Simulation summary

MoFe4Au in F-43m, +2% biaxial strain in the (001) plane by GGA-PBEsol (remark: doubtful) => volume 12.5 Å³ per atom
C$_{6}$H$_{4}$BrNO in P2$_{1}$, No. 4 by DSH => computed lowest direct bandgap 4.043 eV
V$_{2}$Nb$_{2}$Si$_{3}$ in C2/m, No. 12 by GGA-PBEsol => min. optical phonon freq. at Γ (imag. as negative) 119.4 cm^-1
Al$_{2}$AuLiSe$_{4}$ in I$\bar{4}$2m, No. 121 by HSE => volume 23.4 Å³ per atom